First-principles data

low-density a-InGaZnO$_{4}$ (ρ = 4.75 g/cm³), O atom (bonded to 2 In and 1 Ga; 2.93 Å from the defect) at interstitial H (charge -1; as H on metal; nearest metals Zn at 1.7 Å, In at 1.9 Å, In at 3.4 Å, Zn at 3.5 Å and Ga at 3.5 Å) by LAK on r2SCAN geometries (remark: such values missed their lab check; a learned potential made the glass; usually not the lowest form at this charge; includes a lasting rearrangement of the glass) → ¹⁷O quadrupole coupling constant (C_Q) 5.01 MHz